Formula & Symmetry & Functional & Remark & Bulk modulus [GPa] & experiment \\
\hline
As1 Bi2 Lu4 P1 & P2/m & PBEsol & - & 75 & - \\
Li1 O4 Sc1 Zn2 & I$\bar{4}$2m & rigid-ion Morse (force field) & - & 120 & - \\
ε-ZrH$_{2}$ & I4/mmm & PET-OMAD-S (machine-learned potential) & - & 128 & bulk modulus 125 GPa \\
Pt1 Sn8 Zn3 & Pm$\bar{3}$m & MACE-MPA-0 (machine-learned potential) & - & 57 & - \\
Pb3 S2 Se1 & I4/mmm & PBEsol & - & 58 & - \\
Al1 Ga1 S2 & Cm & HSE06+D3(BJ) & - & 35 & - \\
CsK2Au3Bi2 & R-3m & optPBE-vdW & - & 19 & - \\
Ag1 Ga1 Mg1 Te3 & Cm & HSE03 & - & 40 & - \\
Nb8 Pd1 & I4/mmm & PBEsol & - & 191 & - \\
Nb1 Si1 Ti1 & Fmmm & PET-OMat-S (machine-learned potential) & - & 159 & - \\
F6 Fe1 La1 & Fm$\bar{3}$m & CAM-B3LYP & - & 82 & - \\
Al1 Co1 Ir1 Ni1 & Pmmm & SevenNet-0 (machine-learned potential) & doubtful: it relaxed to a cell whose proportions differ from the given one's by over 8% & 165 & - \\
Co2 Mg1 O6 Sr3 & C2 & rigid-ion Morse (force field) & not the ground state & 78 & - \\
C1 Hf4 Mg2 N1 & P$\bar{3}$m1 & PBEsol & - & 110 & - \\
As2 Sr1 Zn2 & P$\bar{3}$m1 & PET-OMAD-S (machine-learned potential) & - & 58 & - \\
Ba2 Ca1 Sb2 Sr1 & P$\bar{4}$m2 & PBEsol & - & 29 & - \\
Nb2 Si1 & I4/mcm & r2SCAN & - & 201 & - \\
MgPdTe & F-43m & PET-OMat-S (machine-learned potential) & - & 73 & - \\
K2PbHfTe4 & P2/m & SevenNet-0 (machine-learned potential) & - & 23 & - \\
Cd1 Hg1 Te4 Zn2 & P3m1 & PET-OMAD-S+D3(BJ) (machine-learned potential) & - & 49 & - \\
Ni4Al3Ge & Im-3m & LDA & - & 188 & - \\
Br1 Cl3 O1 Rb1 V1 & P1 & r2SCAN & - & 10 & - \\
Nb3 Ru1 & P4/mmm & PET-OMAD-S (machine-learned potential) & - & 188 & - \\
Hf1 Li1 Sc2 & P4/mmm & HSE06 & - & 41 & - \\
Ba1 O8 Ti1 V2 & P$\bar{3}$m1 & PET-OMat-S (machine-learned potential) & - & 66 & - \\
Na4 S1 Se3 Sn2 Te2 & P1 & r2SCAN & - & 21 & - \\
SrMnRuP2 & I-4m2 & PET-OMat-S (machine-learned potential) & not the ground state & 68 & - \\
La1 P2 Y1 & P4/mmm & HSE12s & - & 83 & - \\
Ga1 In1 S1 Se1 & R3m & PET-OMat-S (machine-learned potential) & - & 23 & - \\
Ta2 Ti2 W1 & I4mm & PBEsol & - & 174 & - \\
TaWNiCu & Pmmm & PET-OMat-S (machine-learned potential) & - & 204 & - \\
Al1 Mg2 Na1 Se4 & I$\bar{4}$2m & PBEsol & - & 39 & - \\